[r2SCAN+rVV10] HNMe2 adsorbed on bare MgO(100), molecular adsorbate, areal density 0.71 nm⁻²: shortest interfacial N-Mg bond, adsorbate N to substrate Mg = 2.28 angstrom, largest adsorption-induced change in C-N bond length = 0.011 angstrom